Q: What does rev-vdW-DF2 give for splitting of chemisorbed SiClI3 into adsorbed SiI3 and a chlorine adatom on Si-terminated Mo5Si3(110)?
A: The Cl–Si distance in the transition state, breaking bond is 2.65 Å, the imaginary frequency of the transition state (magnitude, rigid slab) is 124 cm-1, the net Bader charge on the adsorbate in the activated complex is -0.84 e and the ZPVE correction to the forward barrier height is -0.03 eV.